1. K₂LaUTe₄ (P2/m, monoclinic): r²SCAN+rVV10 magnetic moment at the U site 2.83 μB
2. CeRhGe (Pnma, orthorhombic): r2SCAN magnetic moment at the Ce site 0.75 μB
3. CeBi₂NpO₈ (P-1, triclinic): r2SCAN magnetic moment at the Np site 0.98 μB
4. CeY₄N₅ (I4/m, tetragonal): r2SCAN magnetic moment at the Ce site 0.38 μB
5. V₃Br₇Cl (P3m1, trigonal): r²SCAN+U+rVV10 magnetic moment at the V site 2.14 μB
6. VWCr₂ (Fm-3m, cubic): r2SCAN magnetic moment at the V site -1.03 μB, magnetic moment at the W site -0.39 μB, magnetic moment at the Cr site 1.13 μB
7. Na₂LiNpO₄ (P2/m, monoclinic): r²SCAN+U magnetic moment at the Np site 1.72 μB
8. Na₄Mn₃CrSe₈ (R-3m, rhombohedral): r2SCAN magnetic moment at the Mn site 4.01 μB, magnetic moment at the Cr site 2.94 μB
9. NiZr6Br15 (Im-3m): r²SCAN+rVV10 magnetic moment at the Ni site 0.34 μB, magnetic moment at the Zr site 0.06 μB
10. UPdSb (P63/mmc): r2SCAN magnetic moment at the U site 2.72 μB, magnetic moment at the Sb site -0.05 μB
11. VCo₄Pt (P6/mmm, hexagonal): r2SCAN magnetic moment at the V site -1.66 μB, magnetic moment at the Co site 1.83 μB, magnetic moment at the Pt site 0.16 μB
12. KLiPuBr₆ (P-31c, trigonal): r²SCAN+rVV10 magnetic moment at the Pu site 4.01 μB, magnetic moment at the Br site -0.04 μB
13. Na₃BiCr₂S₆ (C2/m, monoclinic): r2SCAN magnetic moment at the Cr site 2.83 μB
14. Sc₆Co₅Rh (Cmmm, orthorhombic): r2SCAN magnetic moment at the Rh site -0.14 μB
15. Rb₄Ce₃PuSe₈ (R-3m, rhombohedral): r²SCAN+rVV10 magnetic moment at the Pu site 4.84 μB
16. La₅RuAg₄ (P4/mmm, tetragonal): r2SCAN magnetic moment at the Ru site 0.50 μB
17. FeRh2Pt (I-4m2): r2SCAN magnetic moment at the Fe site 3.39 μB, magnetic moment at the Pt site 0.24 μB
18. C₁₈H₁₆CuNa₂O₁₆ (P-1, triclinic): r²SCAN+rVV10 magnetic moment at the Cu site 0.66 μB
19. Ag3CuBr6 (P21/c): r²SCAN+rVV10 magnetic moment at the Cu site 0.46 μB
20. MnPt2Zn6 (C2/m): r2SCAN magnetic moment at the Mn site 3.98 μB, magnetic moment at the Pt site 0.13 μB
21. Tl3Np2ZrS6 (C2/m): r²SCAN+rVV10 magnetic moment at the Np site 3.65 μB, magnetic moment at the Zr site 0.36 μB
22. Rb₂NaMnBr₆ (Fm-3m, cubic): r²SCAN+U+rVV10 magnetic moment at the Mn site 4.13 μB, magnetic moment at the Br site -0.05 μB
23. K₃NaU₃S₈ (R-3m, rhombohedral): r²SCAN+rVV10 magnetic moment at the U site 1.91 μB
24. Sc₅Sn₂Bi (I4/mcm, tetragonal): r2SCAN magnetic moment at the Sn site -0.03 μB, magnetic moment at the Bi site -0.05 μB
25. CaInPuCl₆ (P-31c, trigonal): r²SCAN+rVV10 magnetic moment at the Pu site 4.71 μB
26. Pb₂MnNpO₆ (P2₁/c, monoclinic): r²SCAN+U magnetic moment at the Mn site 4.10 μB, magnetic moment at the Np site 1.37 μB
27. Mn₆Ga₂N (P4/mmm, tetragonal): r2SCAN magnetic moment at the Ga site -0.06 μB, magnetic moment at the N site -0.04 μB
28. CmZr2F12 (C2/m): r2SCAN Cm local moment mCm 5.82 μB
29. GdInCl₆ (C2, monoclinic): r²SCAN+rVV10 magnetic moment at the Gd site 6.95 μB
30. Cr₃AsN (I4/mcm, tetragonal): r2SCAN magnetic moment at the N site -0.04 μB
31. delafossite EuCuO₂: r2SCAN magnetic moment at the Eu site 6.06 μB, magnetic moment at the Cu site -0.09 μB, magnetic moment at the O site -0.08 μB
32. MnTi₆S₁₂ (C2/m, monoclinic): r2SCAN magnetic moment at the Mn site 4.12 μB